At the SevenNet-0 (machine-learned potential) level, Mo2Ti3Si2C7 (space group R3m) (under biaxial strain of -0.75% in the (0001) plane) (remark: without LO-TO splitting) shows a highest zone-center phonon frequency of 785 cm⁻¹.
At the PET-OMat-S+D3(BJ) (machine-learned potential) level, CuF3 (copper(III) fluoride) (space group C2/m) ((001) in-plane biaxial strain of -2.4%, no out-of-plane cell relaxation) (remark: without LO-TO splitting) shows a highest zone-center phonon frequency of 504 cm⁻¹.
At the MACE-MPA-0 (machine-learned potential) level, Cu5Au3 (space group Cmmm) ((001) in-plane biaxial strain of +2.4%, no out-of-plane cell relaxation) (remark: without LO-TO splitting) shows a highest zone-center phonon frequency of 169 cm⁻¹.
At the GGA-PBEsol level, HgAu2Cl3I (space group P1) (remark: doubtful: it relaxed to a cell whose proportions differ from the given one's by over 8%; without LO-TO splitting) shows a highest zone-center phonon frequency of 325 cm⁻¹.